{"compound": "orthorhombic Ta6CrOsRu4", "space_group": "Immm, orthorhombic", "system": "at 1.5 gigapascals", "method": "r²SCAN+SOC", "density of states N(E) averaged over approximately EF ± 0.4 eV [states/eV per atom]": 0.811}
{"compound": "Mg4ZnTe5", "space_group": "R-3m", "method": "PET-MAD-S 1.6 (machine-learned potential)", "stiffness matrix element C44 [GPa]": 26.21, "Poisson's ratio (Voigt–Reuss–Hill average)": 0.294, "longitudinal sound velocity vl (polycrystalline) [km/s]": 3.882, "transverse elastic wave velocity in the polycrystal [km/s]": 2.099, "θD^el [K]": 235.7}
{"compound": "COS", "space_group": "R3m", "system": "at 2 GPa", "method": "HISS", "calculated energy band gap [eV]": 6.3}
{"compound": "tetragonal TiCoPtAl", "space_group": "I-4m2, tetragonal", "method": "r²SCAN+rVV10", "mean atomic volume [A^3/atom]": 13}